Computed values

GGA-PBEsol predicts that lanthanum carbide (LaC8) (P6/mmm, #191) (remark: without LO-TO splitting) has a highest zone-center phonon frequency of 1516 cm⁻¹.
rVV10 gives AsSeCl (P6_3mc, #186) (remark: without LO-TO splitting) a highest zone-center phonon frequency of 273 cm⁻¹.
GGA-PBEsol predicts that intermetallic LaIrPdGa2 (P4/nmm, #129) (remark: without LO-TO splitting) has a highest zone-center phonon frequency of 230 cm⁻¹.
EAM (force field) gives intermetallic Fe2PtNi4 (Cm, #8) (remark: without LO-TO splitting) a highest zone-center phonon frequency of 296 cm⁻¹.
MACE-MPA-0 (machine-learned potential) gives intermetallic Sc4ZrNi5 (P4/mmm, #123) (remark: without LO-TO splitting) a highest zone-center phonon frequency of 230 cm⁻¹.
MACE-MPA-0 (machine-learned potential) gives Zr4AgZn (P4/mmm) (remark: without LO-TO splitting) a highest zone-center phonon frequency of 188 cm⁻¹.
GGA-PBEsol predicts that intermetallic NiCu2Zn3 (P-3m1, #164) (remark: without LO-TO splitting) has a highest zone-center phonon frequency of 229 cm⁻¹.
PET-OMAD-S (machine-learned potential) gives intermetallic V3Zn3Al (P6_3/m, #176) (remark: without LO-TO splitting) a highest zone-center phonon frequency of 389 cm⁻¹.
GGA-PBEsol predicts that Ti3Ir2NiIn2Al (Amm2) (remark: without LO-TO splitting) has a highest zone-center phonon frequency of 369 cm⁻¹.
GGA-PBEsol gives intermetallic NbRu6Al5 (Immm, #71) (remark: without LO-TO splitting) a highest zone-center phonon frequency of 357 cm⁻¹.
r²SCAN predicts that iron rhodium germanide (FeRh2Ge) (I4/mmm, #139) (remark: without LO-TO splitting) has a highest zone-center phonon frequency of 229 cm⁻¹.
MACE-MPA-0 (machine-learned potential) gives Sb4SeTe5 (Imm2, #44) (remark: without LO-TO splitting) a highest zone-center phonon frequency of 130 cm⁻¹.
PET-OMat-S (machine-learned potential) gives intermetallic Fe2Al (I4_1/amd, #141) (remark: without LO-TO splitting) a highest zone-center phonon frequency of 365 cm⁻¹.
PET-OMAD-S (machine-learned potential) predicts that Zn2Hg3SeTe4 (Imm2, #44) (remark: without LO-TO splitting) has a highest zone-center phonon frequency of 188 cm⁻¹.
PET-MAD-S 1.6 (machine-learned potential) predicts that intermetallic LaYBi (P4/nmm, #129) (remark: without LO-TO splitting) has a highest zone-center phonon frequency of 172 cm⁻¹.
MACE-MPA-0 (machine-learned potential) predicts that L12 PdCo3 (remark: without LO-TO splitting) has a highest zone-center phonon frequency of 211 cm⁻¹.
PET-OMat-S (machine-learned potential) gives Zn3Mg3S5Se (Cm, #8) (remark: without LO-TO splitting) a highest zone-center phonon frequency of 342 cm⁻¹.
SevenNet-0 (machine-learned potential) gives Co6Ni3Cu (Amm2) (remark: without LO-TO splitting) a highest zone-center phonon frequency of 269 cm⁻¹.
SevenNet-l3i5 (machine-learned potential) predicts that LaRu2NiGa4 (R-3m) (remark: without LO-TO splitting) has a highest zone-center phonon frequency of 265 cm⁻¹.
GGA-PBEsol gives intermetallic Zr2Ni2In (Cmmm, #65) (remark: without LO-TO splitting) a highest zone-center phonon frequency of 261 cm⁻¹.
MACE-MPA-0 (machine-learned potential) predicts that KAlTi2O6 (C2/c) (remark: without LO-TO splitting) has a highest zone-center phonon frequency of 898 cm⁻¹.
GGA-PBEsol gives hafnium vanadium nitride (Hf4VN4) (I4/m, #87) (remark: without LO-TO splitting) a highest zone-center phonon frequency of 632 cm⁻¹.
PET-OMat-S (machine-learned potential) predicts that SrGeN2 (I-42d, #122) (remark: without LO-TO splitting) has a highest zone-center phonon frequency of 730 cm⁻¹.
rVV10 predicts that manganese platinum sulfide (Mn3PtS8) (R-3m, #166) (remark: without LO-TO splitting) has a highest zone-center phonon frequency of 333 cm⁻¹.